[binary-encounter-Bethe (BEB) theory on Hartree-Fock orbitals with an ωB97M-V threshold] gaseous Zr(OMe)4(NH3), name: amminetetramethoxozirconium (remark: not checked against measurements; Hartree-Fock's electronic state may differ from DFT's): ionization rate constant Kiz for Maxwellian electrons at Te = 2 eV = 5.7e-16 m³/s, ionization rate constant Kiz for Maxwellian electrons at Te = 3 eV = 4.5e-15 m³/s, ionization rate constant Kiz for Maxwellian electrons at Te = 5 eV = 2.9e-14 m³/s, ionization rate constant Kiz for Maxwellian electrons at Te = 10 eV = 1.6e-13 m³/s
[CCSD(T) with measured sublimation enthalpies and rev-vdW-DF2's formation energy of the solid] reaction 2 Ru(Me-amd)2(CO)2(g) + 3 SiH4(g) → Ru2Si3(s) + 6 C2H4(g) + 4 HCN(g) + 4 CO(g) + 4 H2(g) + 4 NH3(g), Me-amd: N,N'-dimethylacetamidinate: ΔH(298 K) of reaction = 3.67 eV
[CCSD(T)//PBE0-D3(BJ)] gas-phase reaction BaCp2 → BaCp + Cp (remark: not checked against measurements): BDE at 298 K = 371.0 kJ mol⁻¹
[r²SCAN+rVV10//rev-vdW-DF2] the reaction AlH(Me-amd)* → Al(Me-amd)* + H* on Al/Sc-terminated Al3Sc(111), Me-amd: N,N'-dimethylacetamidinate (remark: this method puts whole depositions too far uphill): reaction energy at infinite separation of the adsorbed species = -0.08 eV
[HSE06//r²SCAN+rVV10] F-substituted α-quartz SiO2(0001) (3.5 O nm⁻² removed from the clean siloxane surface, 2 F added per O removed), 1.44 nm² surface cell (remark: a rebuilt layer, which a real surface needn't reach): vacuum potential energy step change from the unmodified surface, relative to the deep-slab potential = 0.57 eV
[r²SCAN] C54 TiSi2(001) with one surface Si vacancy per cell, 157 Å² surface cell, with a the shortest axis and c the longest (remark: not checked against measurements; the bare face reconstructs in this cell; includes a change of the whole surface's reconstruction): share of surface-reflected electrons that conserve k∥ = 0.62, electron band-switching probability on reflection = 0.35
[DD-RSH-CAM] hexagonal cadmium(II) sulfide, Cd-site As (remark: a further charge may be stable): highest thermodynamically stable charge state = 3 e, lowest stable charge state q = 0.00 e
[harmonic transition-state theory on optB88-vdW//rev-vdW-DF2] reaction Al(CH3CH(CH2)CH3)3I* + Cu* → Al(CH3CH(CH2)CH3)2I* + Cu(CH3CH(CH2)CH3)* on Al-terminated θ-CuAl2(001) (remark: the same calculation in rev-vdW-DF2 missed its lab check on barriers; the surface itself rearranges; the saddle is only one stage's, and another may be higher; DFT didn't follow the whole path; the saddle is mainly another motion than the bond's breaking): lg(kf/s⁻¹) at 200 °C, site-normalised, unit coverages = 6.7, lg(kf/s⁻¹) at 300 °C, site-normalised, unit coverages = 7.7, lg(kf/s⁻¹) at 400 °C, site-normalised, unit coverages = 8.5
[LAK on r²SCAN geometries] amorphous InGaZnO4, O atom (bonded to 2 Ga and 1 Zn; 3.67 Å from the defect) at interstitial H (charge -1; as a hydroxyl; nearest metals Ga at 2.2 Å, Zn at 2.3 Å, Ga at 2.7 Å, Ga at 2.7 Å and In at 3.0 Å) (remark: such values missed their lab check; a learned potential made the glass; metals trap two of the electrons, and in HSE06 such forms are almost never as stable as charge +1): oxygen-17 quadrupolar coupling C_Q = 3.94 MHz
[DD-PBE0] interstitial O in a non-crystalline In-Ga-Zn mixed oxide (In:Ga:Zn = 1:2:1 by moles of metal), at a site where it rests at charge 0 as a peroxide ion, with O bonded to Zn at 2.08 Å, Ga at 2.17 Å, In at 2.22 Å, and O bonded to Ga at 2.12 Å, In at 2.18 Å (remark: a learned potential made the glass; not checked against measurements, and a related check on crystals missed; one site in one model): E_CBM - E(2-/0) = 1.72 eV, E(2-/0) - E_VBM = 1.92 eV
[rev-vdW-DF2] loss of one Br atom from adsorbed AlH2Br to the surface, forming AlH2* and Br*, on Al-terminated Al3Ta(110) (remark: this method puts whole depositions too far uphill): reaction energy at infinite separation of the adsorbed species = 0.48 eV
[PBE0-D3(BJ)//ωB97X-D3(BJ)] the gas-phase dissociative ionization e⁻ + MoSF4 → MoF4 + S⁺ + 2 e⁻ (remark: not checked against measurements): Eth (thermochemical, 0 K) = 14.04 eV